Calculated properties

spinel ZnFe2O4 in Fd-3m, No. 227; DFT-r2SCAN; bulk elastic modulus: 183 GPa; vs lab value: bulk modulus 182.4 GPa (franklinite, single crystal, adiabatic, synthetic crystal, ultrasonic)
orthorhombic Er3Pd4Sn4 in Immm, No. 71; DFT-PBE; bulk elastic modulus: 97 GPa